Ca2Ir2InGa3 (Cm) by r2SCAN => interband ε2 (0.5 eV) 39, interband ε2 (0.75 eV) 27, interband ε2 (1 eV) 28, interband ε2 (1.25 eV) 23, interband ε2 (1.5 eV) 19, interband ε2 (2 eV) 13
C11H14O4 (No. 4) by r2SCAN+rVV10 => shear modulus 8.2 GPa, Young's modulus 21.3 GPa, Poisson ratio 0.30, density 1.48 g/cm³, hydrostatic bulk modulus 17.1 GPa, universal anisotropy index 1.1
Nb6VSn (No. 200) by r2SCAN => field gradient Vzz (Nb) 11.9 ×10²¹ V/m², field gradient's asymmetry (Nb) 0.90, quadrupole coupling size (Nb) 91.9 MHz, highest NQR line (Nb) 14.2 MHz, field gradient Vzz (V) 0.00 ×10²¹ V/m², field gradient Vzz (Sn) 0.00 ×10²¹ V/m²
C5H8N2O (No. 2) by r2SCAN+SOC => valence spin splitting 0.00 meV, valence spin splitting coefficient α 0.00 eV Å, conduction spin splitting 0.00 meV, conduction spin splitting coefficient α 0.00 eV Å
ZrPtSi (Pnma) by r2SCAN => interband ε2 (0.5 eV) 26, interband ε2 (0.75 eV) 21, interband ε2 (1 eV) 23, interband ε2 (1.25 eV) 30, interband ε2 (1.5 eV) 28, interband ε2 (2 eV) 24
Nb6SbTe (No. 200) by r2SCAN => wavelength (dip in reflectance) 440 nm, reflectance (dip in reflectance) 56 %
Ag3NiBr2F6 (C2/m) by r2SCAN+U => electrons per atom (filled shells, F 2p) 5.6, band centre from the Fermi level (filled shells, F 2p) -3.72 eV
PHF4 (P21/c) by r2SCAN+rVV10 => energy of formation -2.28 eV per atom
MoZnSn4 (No. 140) by r2SCAN => bulk modulus 83 GPa
Ta2NbMoB4 (No. 38) by r2SCAN => unscreened plasma energy of free electrons 5.05 eV, least unscreened plasma energy over polarisations 4.48 eV, lowest plasmon 23.87 eV, plasmonic quality −ε1/ε2 at 633 nm 0.06, sunlight absorbed by an opaque piece 41 %, daylight through a 10 nm film 23 %
CaTiN2 (No. 59) by r2SCAN => quadrupole coupling size (Ti) 10.5 MHz, highest NQR line (Ti) 2.14 MHz
K3Ho3NpS8 (No. 166) by r2SCAN+rVV10 => nearest neighbours (Np–S) 2.71 Å, nearest neighbours (Ho–S) 2.73 Å, nearest neighbours (K–S) 3.18 Å
BaCaGe2 (Pnma) by r2SCAN => mean Bader basin volume (Ba) 30.3 Å³, mean Bader basin volume (Ca) 16.3 Å³, mean Bader basin volume (Ge) 35.1 Å³
CuMg30NiO32 (P4/mmm) by r2SCAN+U => quadrupole coupling size (Ni) 0.418 MHz, highest NQR line (Ni) 0.209 MHz
Ba2CuSi2O7 (No. 113) by r2SCAN => largest spin moment within a sphere 0.68 μB, mean spin splitting in the top 1 eV of filled states 0.002 eV, mean spin splitting in the bottom 1 eV of empty states 0.00 eV, best other order less best altermagnet 0.1 meV per magnetic atom
Sc6Mg5Ge (No. 65) by r2SCAN => elastic constant (C11) 121 GPa, elastic constant (C12) 0.1 GPa, elastic constant (C13) 48.1 GPa, elastic constant (C22) 117 GPa, elastic constant (C23) 48.1 GPa, elastic constant (C33) 75.3 GPa